r2SCAN on HSE06 geometries run on monoclinic HfO2 [P21/c], Se on O's site, charge -1, spin 1/2, on the O site with 3 Hf at a mean 2.08 Å, about C1 symmetry, nucleus: Hf with 6 O at 2.13 to 2.25 Å and 1 Se at 2.47 Å, with the most spin finished: site spin magnetisation (Voronoi-cell integration) = 0.309 electrons
r2SCAN+rVV10 run on monoclinic (P21/c) HfO2 with Y on 12.5% of the cation sites and compensating vacancies on 3.12% of the O sites, with the dopants clustered on neighbouring sites, stress-free, Hf28Y4O62 cell (remark: not checked against measurements) finished: relative energy with respect to the ferroelectric Pca2_1 phase = -24.9 meV per formula unit
r2SCAN+rVV10 run on Ta(110) with 4.9×10¹⁴ cm⁻² Cl adsorbed on the terrace, etch step *TaOCl + *Cl → TaOCl2(g) (the Ta is an adatom, and takes Cl from the terrace), 1.23 nm² cell (remark: not checked against measurements; the open-shell product is less sure) finished: reaction energy including product desorption = 5.26 eV, E_des of the gaseous product = 4.82 eV
B3LYP-D4/C-PCM run on third TS in the Si-Ge bond-breaking reaction between HF₂⁻(aq) and the SiGe model cluster SiH₂(GeH₃)-GeH₃, 2 further explicit waters, etchant at 1 mol/L, associative path; at this point: Si-F forms and 2 H transfers finished: d(Si–Ge) for the bond to the leaving group = 4.275 angstrom, magnitude of the imaginary vibrational frequency = 275 1/cm, silicon–fluorine separation along the forming bond = 2.193 angstrom, angle between the forming bond and the leaving-group bond = 79 °
PBEsol ΔSCF on r2SCAN geometries run on orthorhombic Hf₀.₅Zr₀.₅O₂ capacitor with W(001) electrodes and 6.0 excess oxygen atoms per nm², O atom (bonded to 1 W at 1.94 Å and 2 Zr at 2.13 to 2.18 Å; 3.2 Å from the defect's centre; 2.0 Å into the orthorhombic Hf0.5Zr0.5O2 from the electrode's outer plane that the polarization points towards) at interstitial N (in the electrode's outer plane that the polarization points towards) in a stack (remark: atoms' shifts narrowly missed their lab check; one small model of the interface; the stack has a lower, rebuilt form; atoms move off their sites; the oxide's binding energies are probably too high) finished: Fermi-level-referenced O 1s binding energy (calibrated with one measured line) = 530.95 eV
PBEsol + Landauer transport run on Cl-doped Σ17(530)[001] symmetric tilt grain boundary in bcc W, substituting for W, 1.14 solute atoms per nm² (remark: the same calculation in r2SCAN missed its lab check on pure metals' clean boundaries; may not be converged) finished: RA_doped − RA_clean = -0.030 fΩ m², resistance-area product = 1.36 fΩ m², mean electron reflection probability = 55.7 %, ballistic Landauer conductance per unit area = 0.4086 ×10¹⁵ S/m²
transition-state theory on r2SCAN+rVV10 run on clean GaN (101̄0), reaction NH2N(CH3)2(g) → NH2* + N(CH3)2* (dissociative adsorption; NH2 goes to the N atom and N(CH3)2 to the Ga atom) at two top atoms that face each other across a trough (bare Ga and bare N), 1.32 nm² cell (remark: this method missed its lab check on barriers) finished: log₁₀ of the rate of crossing the barrier from the gas, per free site, in s⁻¹, at p = 1 Torr and T = 700 °C = 0.0, log₁₀ of the rate of crossing the barrier from the gas, per free site, in s⁻¹, at p = 1 Torr and T = 900 °C = 0.3, log₁₀ of the rate of crossing the barrier from the gas, per free site, in s⁻¹, at p = 1 Torr and T = 1100 °C = 0.6, log₁₀ of the first-order rate constant for reaction from the adsorbed state, in s⁻¹, at 700 °C = 2.0, log₁₀ of the first-order rate constant for reaction from the adsorbed state, in s⁻¹, at 900 °C = 4.2, log₁₀ of the first-order rate constant for reaction from the adsorbed state, in s⁻¹, at 1100 °C = 5.8
HSE06 on r2SCAN geometries run on MoP [P-6m2], Si migration by the vacancy mechanism, on P's site, paired with a vacancy of P (remark: not checked against measurements; a hybrid on so coarse a k-mesh is unreliable in a metal; activation energies built on it missed their lab check) finished: in-plane migration barrier, (001) plane = 2.01 eV
PBEsol ΔSCF on HSE06 geometries run on a-ZrO₂/a-SiO₂ stack, Si atom (bonded to 3 O at 1.61 to 1.65 Å and 1 Si at 2.58 Å; 1.4 Å from the defect's centre; 3.4 Å into the amorphous SiO2 from the interface) at an O vacancy (charge 0; 3.1 Å into the amorphous SiO2 from the interface) in a stack (remark: atoms' shifts narrowly missed their lab check; one small model of the interface; the frozen core made Si's shifts 12% too large in test molecules) finished: silicon 2p binding energy minus its average over the interior of the amorphous SiO₂ lacking the defect = -0.38 eV, ΔE_init(Si 2p) relative to the mean binding energy inside defect-free a-SiO₂ = 0.30 eV, Si 2p CLS, screening part (ref. mean line inside defect-free a-SiO₂) = -0.68 eV
HSE06 run on tetragonal GaAlSb₂ [P4̄m2], Sb-site Br, an ordered alloy (remark: a further charge may be stable) finished: upper limit of the stable charge-state range = 2 e, minimum stable charge state = 0.00 e
r2SCAN+rVV10 run on a-Zn₂SiO₄, reaction Zn-O + CH3OH → Zn-OCH3 + H-O of one molecule with one Zn-O bond, at one 2.05 Å bond picked for a low transition state and for a low product, with the attacked Zn bonded to 4 O, and the leaving O to 1 Si and 2 Zn at angles of 121° and 122° to the bond (remark: a learned potential made the glass; other bonds change too; the energy may include a settling of the glass) finished: zero-point contribution to the precursor-state energy (referenced to the gas-phase molecule and pristine glass) = 0.11 eV, transition-state ΔZPE with respect to the free molecule and the bare glass = -0.05 eV, zero-point contribution to the energy of reaction (referenced to the isolated molecule and pristine glass) = 0.07 eV
rev-vdW-DF2 run on Cu(hfac)(cod)* → Cu(cyclo[CH₂CH₂CHCHCH₂CHCHCH])(hfac)* + H* on Al-terminated θ-CuAl₂(001) at 1.6 CH₃CH(CH₂)CH₃ per nm² precoverage, 1.83 nm² cell, cod: 1,5-cyclooctadiene, hfac: hexafluoroacetylacetonate (remark: the layer has a lower arrangement that the search missed) finished: carbon-hydrogen distance in the activated complex (bond being broken) = 1.67 angstrom, rigid-slab imaginary frequency at the first-order saddle point, given as a positive number = 1034 1/cm, q_ads(TS), net Bader charge = -3.40 e, zero-point energy correction to the forward activation energy = -0.22 eV
HSE06 run on corundum (Al₂O₃), Al-site Ca neighboring H at an interstitial site, in its lowest form at each charge (remark: not checked against measurements) finished: donor level (0/+) above E_v = 0.71 eV, dε(+1/0)/dP, referenced to the VBM = 2 meV/GPa, pressure derivative of the (+1/0) level depth below the conduction-band minimum = 49 meV/GPa
HSE06 run on cubic Y2O3 [Ia-3], Bi on Y's site, charge -3, spin 1/2, on the Y site with 6 O at a mean 2.28 Å, about C1 symmetry, nucleus: Bi with 2 O at 2.36 to 2.41 Å, part of the defect and with the most spin (remark: this charge is never the stable one; the isotropic part lacks core polarization) finished: isotropic ²⁰⁹Bi hyperfine coupling a = -1365 MHz, anisotropic ²⁰⁹Bi hyperfine constant b (A∥ = a + 2b) = 624 MHz
r2SCAN on HSE06 geometries run on diamond (C), Pd substitutional, charge +1, spin 1/2, about C3v symmetry, nucleus: C with 4 C at 1.52 to 1.55 Å, 5.44 Å from the atom with the most spin, mean of 3 alike (remark: in a test radical the isotropic part was over 25% off the all-electron value) finished: isotropic ¹³C hyperfine coupling constant = 8.27 MHz, axial component b of the carbon-13 hyperfine tensor (A∥ = a + 2b) = 1.06 MHz
HSE06 run on PbZrO3 [Pbam], Re on Pb's site, on the 4h site with 8 O neighbours at a mean 2.73 Å, with the pure elements as reservoirs (remark: a hybrid suits this metal reservoir poorly; not checked against measurements) finished: formation energy ΔE_f with the Fermi level at the center of the bandgap = 2.09 eV, most stable charge state with the Fermi level at midgap = 3 e, formation energy at the VBM for charge state +4 = -5.68 eV, formation energy at the VBM for charge state +3 = -3.80 eV, formation energy at the VBM for charge state +2 = -1.67 eV, formation energy at the VBM for charge state 0 = 3.15 eV
ωB97M-V//ωB97X-D3(BJ) run on gas-phase dissociation ScH(NEtMe)2⁺ (rearranged) → ScH(NEtMe) + NEtMe⁺ (rearranged) (remark: not checked against measurements) finished: fragmentation energy at 0 K = 1.83 eV
r2SCAN + one-dimensional multiphonon theory with HSE06 coupling run on monoclinic Ga₂O₃, Ga-site Bi, on the Ga site with 6 O neighbours at a mean 2.00 Å, net spin 1 μB at charge +1 and 0 μB at charge 0 (remark: other routes probably dominate; such values missed their lab check badly, and real capture can be far faster) finished: direct MPE electron capture cross section at 300 K (initial charge +1) = 7.2e-15 cm²
r2SCAN+rVV10 run on pristine AlN(101̄0), etch step CCl4(g) → CCl3 (on 2 Al) + Cl (on 1 Al), where the CCl3 is held only through its Cl, with no bond from its C to the surface (CCl4 breaking its C-Cl bond), 0.93 nm² cell (remark: not checked against measurements; a far lower form of the product probably exists) finished: backward activation energy E_a,b = 0.75 eV
RPBE//rev-vdW-DF2 run on AlI3 adsorbed on Al/Sc-terminated Al3Sc(111) precovered with 2.5 acac per nm², 2.03 nm² cell, acac: acetylacetonate (remark: the same calculation in rev-vdW-DF2 missed its lab check on clean surfaces; the layer rearranges into a higher form than its reference, and a lower one may exist; an adsorbed state may be short-lived) finished: E_ads (negative if bound) = 1.01 eV
ωB97X-D3(BJ) run on reactant complex of the gas-phase abstraction Co(tmeda)Cl2 + OH → Co(CH3N(CH3)CH2CHN(CH3)CH3)Cl2 + H2O, triplet; tmeda: tetramethylethylenediamine (remark: spin-contaminated) finished: carbon–hydrogen distance for the bond that the reaction cleaves = 1.10 angstrom, Mayer bond index of the C-H bond that the reaction cleaves = 0.92, r(O–H) for the bond made in the reaction = 3.72 angstrom, O-H Mayer bond order (bond formed by the reaction) = 0.00
ωB97M-V/C-PCM//B3LYP-D4 with no outer waters run on aqueous reduction half-cell reaction [WF₅(OH)] + H⁺ + e⁻ ⇌ [WF₅(H₂O)] (remark: the same calculation in ωB97M-V/SMD missed its lab check) finished: standard electrode potential vs SHE = 0.09 V
r2SCAN with a full core hole run on a-InGaZnO (In:Ga:Zn = 2:1:1), O atom (neighbours Ga at 1.92 Å (which has 3 O), In at 2.15 Å (5 O), In at 2.23 Å (6 O), In at 2.39 Å (6 O); 3.2 Å from the defect) at an O vacancy (charge 0; the missing O was bonded to 1 In, 1 Ga and 1 Zn; nearest metals Ga at 1.5 Å, In at 1.9 Å, Zn at 2.5 Å, Ga at 3.4 Å and Zn at 3.5 Å) (remark: such values missed their lab check; a learned potential made the glass) finished: O K-edge NEXAFS onset shift referenced to the same atom without the defect = -0.16 eV, E_centroid(with defect) − E_centroid(without defect) for the same atom's O K-edge absorption = 0.04 eV
PBEsol + Landauer transport run on Ni impurity at the fcc Rh Σ9 (221)[11̄0] symmetric tilt GB, substituting for Rh, 1.15 solute atoms per nm² (remark: the same calculation in r2SCAN missed its lab check on pure metals' clean boundaries; what a magnetic solute adds depends strongly on the functional; the functionals differ on the solute's moment; may not be converged; its magnetic state is unsure) finished: RA_doped − RA_clean = 0.020 fΩ m², resistance-area product = 0.428 fΩ m², mean electron reflection probability = 49.0 %, ballistic Landauer conductance per unit area = 1.145 ×10¹⁵ S/m²